Simulation summary

Compound & Space group & System & Method & Energy relative to the unstrained cell [meV/atom] & Uniaxial stress, positive in tension [GPa] \\
\hline
CoPd3Ni2 & C2/m, no. 12 & uniaxially strained by -3% along [001] & EAM (force field) & 5.736 & -4.506 \\